We ran r2SCAN on Ag1 Cu1 Zn2 (I-4m2) and found that its field gradient Vzz (Cu) is -1.80 ×10²¹ V/m², its field gradient's asymmetry (Cu) is 0.00, its quadrupole coupling size (Cu) is 9.57 MHz, its highest NQR line (Cu) is 4.78 MHz, its field gradient Vzz (Ag) is -4.09 ×10²¹ V/m² and its field gradient's asymmetry (Ag) is 0.00. When Ge13 Rh4 Yb3 (Pm-3n) is calculated with r2SCAN, the mean Bader charge (Yb) is 1.45 e, the mean Bader charge (Rh) is -0.85 e and the mean Bader charge (Ge) is -0.07 e. When B2 C1 Cu2 N1 Y2 (P4mm) is calculated with r2SCAN, the nearest neighbours (B–N) is 1.42 Å, the nearest neighbours (B–C) is 1.46 Å, the nearest neighbours (Cu–B) is 2.22 Å, the nearest neighbours (Y–N) is 2.33 Å and the nearest neighbours (Y–C) is 2.40 Å. We ran r2SCAN+rVV10 on Ba2 In1 Mn1 Te5 (Cmc21) and found that its site moments (Mn) is 4.23 μB. We ran r2SCAN+rVV10 shifted to the HSE06 gap on Br1 Cl2 Rb1 Sr1 (P4/mbm) and found that its onset of direct absorption at 1 per μm is 6.16 eV, its calculated onset above band gap is 0.16 eV, its onset of direct absorption at 10 per μm is 7.04 eV, its direct absorption at 589 nm is 0.00 per μm and its efficiency of an ideal solar cell 0.5 μm thick by direct absorption is 0.0 %. When Ca3 S4 Y1 (Pmmm) is calculated with r2SCAN, the mean Bader basin volume (Ca) is 13.1 Å³, the mean Bader basin volume (Y) is 15.5 Å³ and the mean Bader basin volume (S) is 31.0 Å³. We ran r2SCAN on La2 N2 Pd1 (I4/mmm) and found that its formation energy is -1.4 eV per atom. When Ag1 Ge2 La1 Ni1 (I-4m2) is calculated with r2SCAN, the unscreened plasma energy of free electrons is 4.89 eV, the least unscreened plasma energy over polarisations is 4.27 eV, the lowest plasmon is 13.95 eV, the sunlight absorbed by an opaque piece is 48 %, the daylight through a 10 nm film is 29 % and the width of hyperbolic range is 0.00 eV. When C6H10O (P212121) is calculated with r2SCAN+rVV10, the elastic constant (C44) is 10.6 GPa, the elastic constant (C55) is 5.1 GPa and the elastic constant (C66) is 5.9 GPa. When Al3 Ga2 Sr1 (C2/m) is calculated with r2SCAN (remark: metallic, and in good metals electrons carry most of the heat), the bulk over shear modulus is 1.94, the longitudinal sound speed is 4.92 km/s, the transverse sound speed is 2.72 km/s, the mean sound speed is 3.03 km/s, the Debye temperature is 328 K and the minimum lattice thermal conductivity is 0.76 W/(m K). We ran r2SCAN on LaMoN3 (Ama2) and found that its field gradient Vzz (La) is 21.8 ×10²¹ V/m², its field gradient's asymmetry (La) is 0.35, its quadrupole coupling size (La) is 109 MHz, its highest NQR line (La) is 23.0 MHz, its field gradient Vzz (Mo) is -8.12 ×10²¹ V/m² and its field gradient's asymmetry (Mo) is 0.54. We ran r2SCAN+rVV10 on As4 Ga2 Mg1 Sn1 (I-42m) and found that its electron mass (in the ab plane) is 0.072 m_e and its electron mass (along c) is 0.075 m_e. We ran r2SCAN on Li2 Na2 S4 Ti1 (I-42m) and found that its volume is 24 Å³ per atom. We ran r2SCAN on CaC4O4 (calcium squarate) (I41/amd) and found that its elastic constant (C11) is 124 GPa, its elastic constant (C12) is 15.5 GPa, its elastic constant (C13) is 39.1 GPa, its elastic constant (C33) is 204 GPa, its elastic constant (C44) is 7.3 GPa and its elastic constant (C66) is 4.8 GPa. When Mn1 Se4 Zn3 (P-43m) is calculated with r2SCAN shifted to the HSE06 gap, the direct absorption at 589 nm is 0.00 per μm and the efficiency of an ideal solar cell 0.5 μm thick by direct absorption is 12.5 %. When Na2 S2 Zn1 (P21/c) is calculated with r2SCAN, the electron mass (at 7° from a) is 0.30 m_e and the electron mass (across that direction) is 0.27 m_e.